First-principles data

A (0001) film of Hf2Se (about 12 Å thick) was studied in r2SCAN meta-GGA, where its work function φ equals 4.15 eV.
A sheet of TaMoSe3Te (Cm) (2 layers thick) was studied in MS-B86bl, where its work function φ equals 5.04 eV.
Within r2SCAN meta-GGA, the (11-20) surface of AgAuPdSn (P3m1) (4.6 Å film) is found to have a work function φ of 4.65 eV.
The (100) surface of La5CoAu2 (Pbam) (4.5 Å film) was studied in r2SCAN meta-GGA, where its work function φ equals 2.67 eV.
The (100) surface plane of WPt5 (Cmmm) (t_film = 5.8 Å) was studied in HISS, where its work function φ equals 5.37 eV.
The (0001) surface plane of Au2CuZn4 (R-3m) (t_film = 20.4 Å) was studied in BLYP (remark: doubtful), where its work function φ equals 3.97 eV.
The (001) surface plane of Ba4PtP (C2/c) (t_film = 12.7 Å) was studied in r2SCAN+SOC, where its work function φ equals 2.33 eV.
Within BEEF-vdW, a (10-11) film of Ti4Mo3 (slab thickness ca. 11 Å, Miller indices {433} in the underlying cubic lattice, Ta substitution at the outermost Ti positions) is found to have a work function φ of 3.79 eV.
Within r2SCAN meta-GGA, the (11-20) surface plane of CrTiSiN (R3m) (t_film = 8.7 Å) is found to have a work function φ of 3.55 eV.
The (100) surface plane of Pd2ZnIn2 (P4/mbm) (t_film = 10.3 Å) was studied in DFT (PBEsol), where its work function φ equals 4.50 eV.
The (101) surface of Pd3Al (I4/mcm) (8.9 Å film) was studied in r2SCAN meta-GGA, where its work function φ equals 4.78 eV.
Within DFT (PBEsol), the (10-10) surface plane of Mo2CrRuN4 (P-3m1) (t_film = 4.9 Å) is found to have a work function φ of 4.88 eV.
The (11-20) surface plane of Ba2PtSi (R3m) (t_film = 6.5 Å) was studied in DFT (PBEsol), where its work function φ equals 2.65 eV.
Within r2SCAN+SOC, the (010) surface plane of Y6C2NTe3 (C2/m) (t_film = 11.3 Å) is found to have a work function φ of 3.14 eV.
Within r2SCAN meta-GGA, the (100) surface plane of Sn2HgBi2 (P4/mbm) (t_film = 12.9 Å) (remark: doubtful) is found to have a work function φ of 4.09 eV.
Within HSE06 hybrid DFT, the (110) surface plane of Sc3CoCu2 (P4/mmm) (t_film = 8.9 Å) is found to have a work function φ of 3.64 eV.